Computed values

gaseous AlBr2I (10 Pa in a N<sub>2</sub> background of 100 Pa) was studied in unimolecular rate theory on ωB97M(2)//PBE0-D3(BJ) (remark: the same calculation in ωB97M-V missed its lab check on main-group rates), where its log10 of an upper bound on the total one-step unimolecular decomposition rate in s⁻¹ (100 °C) equals -32.0, its log10 of an upper bound on the total one-step unimolecular decomposition rate in s⁻¹ (200 °C) equals -22.6, its log10 of an upper bound on the total one-step unimolecular decomposition rate in s⁻¹ (300 °C) equals -16.6 and its log10 of an upper bound on the total one-step unimolecular decomposition rate in s⁻¹ (400 °C) equals -12.4.
Within unimolecular rate theory on ωB97M-V//PBE0-D3(BJ), gaseous AlBr3 (10 Pa in a N<sub>2</sub> background of 100 Pa) (remark: this method missed its lab check on main-group rates) is found to have a log10 of an upper bound on the total one-step unimolecular decomposition rate in s⁻¹ (100 °C) of -41.9, a log10 of an upper bound on the total one-step unimolecular decomposition rate in s⁻¹ (200 °C) of -30.3, a log10 of an upper bound on the total one-step unimolecular decomposition rate in s⁻¹ (300 °C) of -22.9 and a log10 of an upper bound on the total one-step unimolecular decomposition rate in s⁻¹ (400 °C) of -17.7.
Within unimolecular rate theory on ωB97M-V//PBE0-D3(BJ), gaseous AlCpCl2 (10 Pa in a N<sub>2</sub> background of 100 Pa) (remark: this method missed its lab check on main-group rates) is found to have a log10 of an upper bound on the total one-step unimolecular decomposition rate in s⁻¹ (100 °C) of -29.3, a log10 of an upper bound on the total one-step unimolecular decomposition rate in s⁻¹ (200 °C) of -19.0, a log10 of an upper bound on the total one-step unimolecular decomposition rate in s⁻¹ (300 °C) of -12.4, a log10 of an upper bound on the total one-step unimolecular decomposition rate in s⁻¹ (400 °C) of -7.7 and a temperature at which an upper bound on the total one-step unimolecular decomposition rate reaches 0.01 s⁻¹ of 585 °C.
Within unimolecular rate theory on ωB97M(2)//PBE0-D3(BJ), gaseous CH3C(CH2)CCH (10 Pa in a N<sub>2</sub> background of 100 Pa) (remark: the same calculation in ωB97M-V missed its lab check on main-group rates; faster routes may be missing) is found to have a log10 of an upper bound on the total one-step unimolecular decomposition rate in s⁻¹ (100 °C) of -36.0, a log10 of an upper bound on the total one-step unimolecular decomposition rate in s⁻¹ (200 °C) of -24.4, a log10 of an upper bound on the total one-step unimolecular decomposition rate in s⁻¹ (300 °C) of -16.8, a log10 of an upper bound on the total one-step unimolecular decomposition rate in s⁻¹ (400 °C) of -11.5 and a temperature at which an upper bound on the total one-step unimolecular decomposition rate reaches 0.01 s⁻¹ of 710 °C.
gaseous Rh(acac)3 (10 Pa in 100 Pa of N2, acac: acetylacetonate) was studied in unimolecular rate theory on r2SCAN-D4//PBE0-D3(BJ) (remark: the same calculation in ωB97M-V missed its lab check on main-group rates), where its log10 of an upper bound on the total one-step unimolecular decomposition rate in s⁻¹ (100 °C) equals -18.0, its log10 of an upper bound on the total one-step unimolecular decomposition rate in s⁻¹ (200 °C) equals -11.1, its log10 of an upper bound on the total one-step unimolecular decomposition rate in s⁻¹ (300 °C) equals -5.8, its log10 of an upper bound on the total one-step unimolecular decomposition rate in s⁻¹ (400 °C) equals -1.7 and its temperature at which an upper bound on the total one-step unimolecular decomposition rate reaches 0.01 s⁻¹ equals 390 °C.
gaseous WCl4 (10 Pa in a N<sub>2</sub> background of 100 Pa) was studied in unimolecular rate theory on r2SCAN-D4//PBE0-D3(BJ) (remark: the same calculation in ωB97M-V missed its lab check on main-group rates), where its log10 of an upper bound on the total one-step unimolecular decomposition rate in s⁻¹ (100 °C) equals -37.0, its log10 of an upper bound on the total one-step unimolecular decomposition rate in s⁻¹ (200 °C) equals -25.7, its log10 of an upper bound on the total one-step unimolecular decomposition rate in s⁻¹ (300 °C) equals -18.6 and its log10 of an upper bound on the total one-step unimolecular decomposition rate in s⁻¹ (400 °C) equals -13.7.
gaseous WF4 (10 Pa in a N<sub>2</sub> background of 100 Pa) was studied in unimolecular rate theory on ωB97M-V//PBE0-D3(BJ) (remark: this method missed its lab check on main-group rates; the fastest channel needs a change of spin, so may be far slower), where its log10 of an upper bound on the total one-step unimolecular decomposition rate in s⁻¹ (100 °C) equals -55.1, its log10 of an upper bound on the total one-step unimolecular decomposition rate in s⁻¹ (200 °C) equals -40.0, its log10 of an upper bound on the total one-step unimolecular decomposition rate in s⁻¹ (300 °C) equals -30.3 and its log10 of an upper bound on the total one-step unimolecular decomposition rate in s⁻¹ (400 °C) equals -23.6.
gaseous IrI3 (10 Pa in a N<sub>2</sub> background of 100 Pa) was studied in unimolecular rate theory on CCSD(T)//PBE0-D3(BJ) (remark: the same calculation in ωB97M-V missed its lab check on main-group rates; the program warned about an electronic state; a ground state's spin is unsure; spin-orbit coupling is treated only roughly), where its log10 of an upper bound on the total one-step unimolecular decomposition rate in s⁻¹ (100 °C) equals -3.8, its log10 of an upper bound on the total one-step unimolecular decomposition rate in s⁻¹ (200 °C) equals -0.8, its log10 of an upper bound on the total one-step unimolecular decomposition rate in s⁻¹ (300 °C) equals 1.0, its log10 of an upper bound on the total one-step unimolecular decomposition rate in s⁻¹ (400 °C) equals 2.2 and its temperature at which an upper bound on the total one-step unimolecular decomposition rate reaches 0.01 s⁻¹ equals 155 °C.
Within unimolecular rate theory on ωB97M-V//PBE0-D3(BJ), gaseous CH3CH(CH3)NCH2 (10 Pa in a N<sub>2</sub> background of 100 Pa) (remark: this method missed its lab check on main-group rates; faster routes may be missing) is found to have a log10 of an upper bound on the total one-step unimolecular decomposition rate in s⁻¹ (100 °C) of -22.6, a log10 of an upper bound on the total one-step unimolecular decomposition rate in s⁻¹ (200 °C) of -13.6, a log10 of an upper bound on the total one-step unimolecular decomposition rate in s⁻¹ (300 °C) of -7.8, a log10 of an upper bound on the total one-step unimolecular decomposition rate in s⁻¹ (400 °C) of -3.7 and a temperature at which an upper bound on the total one-step unimolecular decomposition rate reaches 0.01 s⁻¹ of 455 °C.
gaseous PH3 (10 Pa in a N<sub>2</sub> background of 100 Pa) was studied in unimolecular rate theory on ωB97M(2)//PBE0-D3(BJ) (remark: the same calculation in ωB97M-V missed its lab check on main-group rates), where its log10 of an upper bound on the total one-step unimolecular decomposition rate in s⁻¹ (100 °C) equals -36.9, its log10 of an upper bound on the total one-step unimolecular decomposition rate in s⁻¹ (200 °C) equals -26.8, its log10 of an upper bound on the total one-step unimolecular decomposition rate in s⁻¹ (300 °C) equals -20.2 and its log10 of an upper bound on the total one-step unimolecular decomposition rate in s⁻¹ (400 °C) equals -15.6.
gaseous CH3 (10 Pa in 100 Pa of N2) was studied in unimolecular rate theory on ωB97M-V//PBE0-D3(BJ) (remark: this method missed its lab check on main-group rates), where its log10 of an upper bound on the total one-step unimolecular decomposition rate in s⁻¹ (100 °C) equals -52.8, its log10 of an upper bound on the total one-step unimolecular decomposition rate in s⁻¹ (200 °C) equals -39.3, its log10 of an upper bound on the total one-step unimolecular decomposition rate in s⁻¹ (300 °C) equals -30.5 and its log10 of an upper bound on the total one-step unimolecular decomposition rate in s⁻¹ (400 °C) equals -24.3.
gaseous Ru(cymene)(tmm) (10 Pa in 100 Pa of N2, cymene: p-cymene, tmm: trimethylenemethane) was studied in unimolecular rate theory on CCSD(T)//PBE0-D3(BJ) (remark: the same calculation in ωB97M-V missed its lab check on main-group rates), where its log10 of an upper bound on the total one-step unimolecular decomposition rate in s⁻¹ (100 °C) equals -26.6, its log10 of an upper bound on the total one-step unimolecular decomposition rate in s⁻¹ (200 °C) equals -16.8, its log10 of an upper bound on the total one-step unimolecular decomposition rate in s⁻¹ (300 °C) equals -10.4, its log10 of an upper bound on the total one-step unimolecular decomposition rate in s⁻¹ (400 °C) equals -6.0 and its temperature at which an upper bound on the total one-step unimolecular decomposition rate reaches 0.01 s⁻¹ equals 525 °C.